{"formula": "tetragonal La2ScPt4Ga3", "sg": "P-4m2, #115", "case": "neutral Sc on the Pt site (site 2 of 3), 30-atom supercell", "xc": "PBEsol", "density of electronic states g(E) within roughly 0.4 eV on either side of the Fermi level [states/eV per atom]": 0.660}